DFT results

formula & space group & functional & ⟨μ$_{spin}$(Ni)⟩ including induced moments [μB] \\
\hline
NbNi4Pt & F-43m & DFT (r2SCAN) & 0.25 \\